DFT results

Crystal & Theory & Remark & Result \\
\hline
YAlO$_{3}$(110)/hexagonal Co(10$\bar{1}$1) interface & r²SCAN+rVV10 & this method missed its lab check & static permittivity of the film's bulk crystal along the normal 16.0; electronic permittivity of the film's bulk crystal along the normal 3.86 \\
NiB(010)/MgO(100) interface & r²SCAN+rVV10 & - & shortest distance across 2.16 Å; interface dipole 2.23 eV \\